DFT results

crystal  space group  functional  computed E_CBM − E_VBM over the mesh k-points only (may exceed the true E_g, taken as 0 if below 0.1 eV) [eV]
RbSrFeO3 (rubidium strontium iron oxide)  #64  PBE+U  3.12
NiAg3B3O7  #2  PBE+U  0.92